| Crystal | Space group | System | Method | Remark | Result |
|---|---|---|---|---|---|
| Ir(111), with a quarter layer of O in fcc hollows (2×2) | - | N atom (in N2; bonded to N, and to Ir of the surface) of reacted N2O (split into N2 (on Ir) and O (on Ir)), coverage 0.98 per nm² | r2SCAN ΔSCF on r2SCAN+rVV10 geometries | other products may be lower | N 1s BE (vs. E_F, one-point calibration to experiment) 400.59 eV |
| HNEtMe adsorbed on Ru(0001), with a quarter layer of O in hcp hollows (2×2) | - | molecular adsorption, coverage 0.99 nm⁻² | r2SCAN+rVV10 | - | shortest N(adsorbate)-Ru(surface) bond length 2.28 Å; largest change in C-N bond length on adsorption 0.037 Å; largest change in C-H bond length on adsorption -0.014 Å |
| monoclinic hafnium dioxide | - | silicon-on-hafnium substitution paired with a native oxygen interstitial, ground-state configuration in each charge state | DFT-r2SCAN | the supercell may bias an open shell's anisotropy; not checked against measurements | lowest principal value of the defect elastic dipole, q = +1, Fermi energy at the valence-band maximum (expansion positive) -8.6 eV; intermediate principal value of the elastic dipole tensor (positive = expansive) for charge state +1, Fermi level at the VBM -3.3 eV; maximum eigenvalue of the elastic dipole tensor P_ij for q = +1 and E_F = E_VBM (positive = expansive) 11.0 eV |
| amorphous SiO2 film surface with an areal OH density of 4.1/nm² | - | tricarbonyl(trimethylenemethane)ruthenium adsorbed on a full inhibitor layer of pivalic acid (bound by tBuCOOH + OH* → C5H9O2* + H2O; 2.8 per nm²), 1.45 nm² supercell | HSE06-D3(BJ)//r2SCAN+rVV10 | not checked against measurements; one patch of a glass that a learned potential made; the slab has a lower form | energy change on adsorption of the intact molecule (negative if bound) -0.64 eV |
| reaction Rh(Cp)* + H* → Rh* + CpH* on Al/Rh-terminated RhAl(110) | - | - | r2SCAN+rVV10//rev-vdW-DF2 | the same calculation in rev-vdW-DF2 missed its lab check; the saddle has no imaginary mode on a rigid slab; the saddle is only one stage's, and another may be higher; DFT didn't follow the whole path | E_act vs. separately adsorbed reactants 2.04 eV |
| H-transfer step from adsorbed AlH3Br to the W(110) surface, AlH3Br* → AlH2Br* + H* | - | - | rev-vdW-DF2 | this method puts whole depositions too far uphill | ΔE of reaction with adsorbates at infinite separation -0.23 eV |
| CH3CH2C adsorbed on Si-terminated hexagonal MoSi2(10-11) | - | - | r2SCAN+rVV10//rev-vdW-DF2 | the same calculation in rev-vdW-DF2 missed its lab check | reaction energy of formation from gaseous CH4 and gaseous H2 2.36 eV |
| gaseous GeMe3(OCH2CF3) | - | name: trimethyl(2,2,2-trifluoroethoxy)germane | binary-encounter-Bethe (BEB) theory on Hartree-Fock orbitals with an ωB97M-V threshold | not checked against measurements | total electron impact ionisation cross-section at 10 eV 0.0174 Å²; total electron impact ionisation cross-section at 12 eV 0.314 Å²; total electron impact ionisation cross-section at 15 eV 1.22 Å²; total electron impact ionisation cross-section at 20 eV 4.59 Å²; total electron impact ionisation cross-section at 30 eV 10.7 Å²; total electron impact ionisation cross-section at 50 eV 16.7 Å² |
| phosphosilicate glass with one P to eight Si (modelled as Si32P4O74) | - | one H2O molecule, at one cell's bottleneck, in a ring of 8 Si, 1 P and 9 O atoms, centred 2.15 Å from the nearest atom of the undisturbed glass, closest contact H to O 1.78 Å | transition-state theory on r2SCAN+rVV10 | not checked against measurements; the glass is a bond-switching model; may hold only below about 10^4 Pa; uncertain by an order of magnitude or more; a real film may be far more permeable | log10(P in mol/m/s/Pa) for the given cell, dilute-gas regime, 25 °C -19.3 |
| HfRh3 | Pm-3m | DFT-r2SCAN optimised crystal structure | LAK | - | specific Sharvin conductance, (001) plane 0.971 ×10¹⁵ S/m²; specific Sharvin conductance, (110) plane 0.988 ×10¹⁵ S/m²; specific Sharvin conductance, (111) plane 1.02 ×10¹⁵ S/m² |
| amorphous SiBCN with 8% H (modelled as Si28B24N54C8H10) | - | reaction B-N + HF → B-F + H-N of one molecule with one B-N bond, at one 1.45 Å bond picked for a low transition state and for a low product, with the attacked B bonded to 3 N, and the leaving N to 1 H and 2 B at angles of 104° and 118° to the bond | r2SCAN+rVV10 | this method missed its lab check on reaction energies; the glass is a bond-switching model; this glass's gap and easiest reactions may be those of defects; the attacked bond doesn't fully break | Gibbs energy of reaction Δ_rG (25 °C, all partial pressures 1 bar) -2.16 eV; Gibbs energy of reaction Δ_rG (400 °C, all partial pressures 1 bar) -1.55 eV; Gibbs energy of reaction Δ_rG (900 °C, all partial pressures 1 bar) -0.75 eV |
| an isolated pair of neutral Li and Cl atoms | - | lowest electronic state found, head-on collision, by centre-of-mass energy | scalar-relativistic r2SCAN | not checked against measurements | turning-point distance for a collision energy of 1 eV 1.349 Å; turning-point distance for a collision energy of 3 eV 1.285 Å; turning-point distance for a collision energy of 10 eV 1.134 Å; turning-point distance for a collision energy of 30 eV 0.894 Å; turning-point distance for a collision energy of 100 eV 0.595 Å; turning-point distance for a collision energy of 300 eV 0.4034 Å |